DFT results

When HSbTe₃ (No. 148) is calculated with PBEsol, the density is 6.708 g/cm³, the mean distance to the nearest neighbour is 2.391 Å, the lattice constant a is 7.318 Å, the lattice constant c is 16.19 Å and the mean distance from the Sb site to its 6 nearest neighbours is 3.064 Å.